DFT results

crystal	space group	system	method	remark	result
orthorhombic MgSiN2	Pna21	+1.2% uniaxial strain along [100]	r²SCAN	-	elastic strain energy 1.237 meV per atom; longitudinal stress in uniaxial tension (+) or compression (−) 3.139 GPa
Cr3 Si1	Fm-3m	+0.8% uniaxial strain along [001]	SevenNet-0 (machine-learned potential)	-	elastic strain energy 0.232 meV per atom; longitudinal stress in uniaxial tension (+) or compression (−) 0.816 GPa
hexagonal GeSb4Te7	P-3m1	+1.6% uniaxial strain along [1-100]	rVV10	-	elastic strain energy 1.356 meV per atom; longitudinal stress in uniaxial tension (+) or compression (−) 0.829 GPa
As4 B4 In1 N1	R3m	+2.4% biaxial strain in the (10-10) plane	GGA-PBEsol	-	elastic strain energy 15.32 meV per atom; average in-plane normal stress (+ tensile, − compressive) 6.944 GPa
In7PAs6	R3m	+2% uniaxial strain along [11-20]	GFN1-xTB (tight binding)	-	elastic strain energy 1.483 meV per atom; longitudinal stress in uniaxial tension (+) or compression (−) 0.860 GPa
ordered Ge0.625Si0.375	Cm	+2% biaxial strain in the (010) plane, other dimensions held	PET-OMat-S (machine-learned potential)	-	elastic strain energy 9.310 meV per atom; average in-plane normal stress (+ tensile, − compressive) 3.158 GPa
wurtz-stannite Ag2CdSiS4	-	+1.6% biaxial strain in the (010) plane, other dimensions held	PBEsol+D3	-	elastic strain energy 5.134 meV per atom; average in-plane normal stress (+ tensile, − compressive) 2.346 GPa
montroydite (HgO)	Pnma	+2.25% shear strain between [100] and [001]	HSE06+D3	-	elastic strain energy 0.205 meV per atom; τ_shear 0.174 GPa
F6 In2 Zr1	C2/m	+2% uniaxial strain along [100]	GGA-PBEsol	-	elastic strain energy 0.561 meV per atom; longitudinal stress in uniaxial tension (+) or compression (−) 0.440 GPa
Au3 Pt2	R-3m	+2% biaxial strain in the (0001) plane	EAM (force field)	-	elastic strain energy 9.209 meV per atom; average in-plane normal stress (+ tensile, − compressive) 3.977 GPa
Cd2Zn4SeS5	P1	+3% uniaxial strain along [001]	r²SCAN	-	elastic strain energy 4.691 meV per atom; longitudinal stress in uniaxial tension (+) or compression (−) 2.336 GPa
H6 K1 Rh1 Sr1	F-43m	+2% biaxial strain in the (110) plane	PET-OMAD-S (machine-learned potential)	-	elastic strain energy 1.994 meV per atom; average in-plane normal stress (+ tensile, − compressive) 1.218 GPa
MgTe	F-43m	-3% biaxial strain in the (111) plane, other dimensions held	WC	-	elastic strain energy 16.64 meV per atom; average in-plane normal stress (+ tensile, − compressive) -2.803 GPa
alpha-V2O5	Pmmn	+2.25% shear strain between [010] and [100]	r2SCAN+D3(BJ)-ATM	-	elastic strain energy 0.909 meV per atom; τ_shear 1.038 GPa
As4 Au2 Ba3 Zn2	P-3m1	+1.5% uniaxial strain along [1-100]	GGA-PBEsol	-	elastic strain energy 1.452 meV per atom; longitudinal stress in uniaxial tension (+) or compression (−) 1.316 GPa
L12 MnNi3	-	-2% uniaxial strain along [110]	MEAM (force field)	-	elastic strain energy 3.032 meV per atom; longitudinal stress in uniaxial tension (+) or compression (−) -4.429 GPa
Rh1 Ru3 Sn8	P422	+2% biaxial strain in the (100) plane	MACE-MPA-0 (machine-learned potential)	-	elastic strain energy 10.20 meV per atom; average in-plane normal stress (+ tensile, − compressive) 3.976 GPa
cubic BaF2	-	-2% biaxial strain in the (001) plane	PET-OMAD-S (machine-learned potential)	-	elastic strain energy 4.395 meV per atom; average in-plane normal stress (+ tensile, − compressive) -1.821 GPa
ZrGeO4	Cmmm	-2.25% biaxial strain in the (010) plane	GGA-PBEsol	-	elastic strain energy 24.68 meV per atom; average in-plane normal stress (+ tensile, − compressive) -16.48 GPa
Cd1 S1 Se1 Zn1	Pmm2	+2.4% biaxial strain in the (001) plane, other dimensions held	optPBE-vdW	-	elastic strain energy 8.810 meV per atom; average in-plane normal stress (+ tensile, − compressive) 2.475 GPa
In2 Te1	C2/m	-1.5% biaxial strain in the (001) plane	LDA	doubtful	elastic strain energy 4.523 meV per atom; average in-plane normal stress (+ tensile, − compressive) -1.791 GPa
Sn2S3Se	P-1	+0.8% biaxial strain in the (100) plane	CHGNet 0.3.0+D3(BJ) (machine-learned potential)	-	elastic strain energy 0.562 meV per atom; average in-plane normal stress (+ tensile, − compressive) 0.499 GPa
Au1 Ga1 Zr1	F-43m	+1.5% uniaxial strain along [001]	r²SCAN	-	elastic strain energy 1.417 meV per atom; longitudinal stress in uniaxial tension (+) or compression (−) 1.490 GPa
Ba2 Co1 Ga1	R3m	-0.5% uniaxial strain along [11-20]	PET-OMat-S (machine-learned potential)	-	elastic strain energy 0.048 meV per atom; longitudinal stress in uniaxial tension (+) or compression (−) -0.098 GPa
Mo2 Rh3 Ru1 Si2	I4mm	-2.4% uniaxial strain along [110], other dimensions held	MACE-MPA-0 (machine-learned potential)	-	elastic strain energy 12.60 meV per atom; longitudinal stress in uniaxial tension (+) or compression (−) -12.86 GPa
MoMn2Al	Fm-3m	-4.5% biaxial strain in the (001) plane	MACE-MPA-0 (machine-learned potential)	-	elastic strain energy 43.93 meV per atom; average in-plane normal stress (+ tensile, − compressive) -11.00 GPa
Au1 La2 Li1 O2 Se2	P-4m2	+0.8% biaxial strain in the (001) plane	GGA-PBEsol	-	elastic strain energy 0.988 meV per atom; average in-plane normal stress (+ tensile, − compressive) 1.052 GPa
fluorite-type AuIn2	-	+1.6% uniaxial strain along [111]	PET-OMAD-S (machine-learned potential)	-	elastic strain energy 0.828 meV per atom; longitudinal stress in uniaxial tension (+) or compression (−) 0.736 GPa
wurtzite ZnS	-	+2.25% shear strain between [0001] and [11-20]	GGA-PBEsol	-	elastic strain energy 0.864 meV per atom; τ_shear 0.638 GPa
Ca4PCl5	C2/m	-1% uniaxial strain along [100]	GGA-PBEsol	-	elastic strain energy 0.563 meV per atom; longitudinal stress in uniaxial tension (+) or compression (−) -0.683 GPa
In3GaPSb3	Pm	+4.5% shear strain between [001] and [010]	GGA-PBEsol	-	elastic strain energy 4.881 meV per atom; τ_shear 1.142 GPa
ordered W0.25Mo0.75Te2	Imm2	-1.5% biaxial strain in the (010) plane	rVV10	-	elastic strain energy 5.259 meV per atom; average in-plane normal stress (+ tensile, − compressive) -2.149 GPa